Calculated properties

a-InGaZnO₄ obtained at a quenching rate of 3 K ps⁻¹, O atom (bonded to 2 In, 1 Ga and 1 Zn; 3.86 Å from the defect) at an O vacancy (charge 0; the missing O was bonded to 3 In and 1 Zn; nearest metals Zn at 1.7 Å, In at 1.8 Å, In at 2.6 Å, In at 3.1 Å and In at 3.3 Å) by r²SCAN (remark: not checked against measurements; a learned potential made the glass; with the core hole its sign may differ) => initial-state O 1s binding energy relative to the average for oxygen in the defect-free film 0.09 eV, initial-state O 1s core-level binding energy shift relative to the same atom in the defect-free structure -0.19 eV